Computed values

Within PET-MAD-S 1.6 (machine-learned potential), PoS2 (Fm-3m) is found to have a volume of 24.1 Å³ per atom.